Computed values

Compound	Case	Method	Remark	Reaction energy with each species adsorbed separately [eV]
elementary step HCOO* + * → CO2* + H* on Ru(10-15)	-	RPBE//rev-vdW-DF2	not checked against measurements	0.50
the reaction MoO2(CH3C(O)CHC(CH2)O)(acac)* → MoO2(acac)* + CH3C(O)CHC(CH2)O* on Mo(321)	acac: acetylacetonate	RPBE//rev-vdW-DF2	this method puts whole depositions too far uphill	-1.26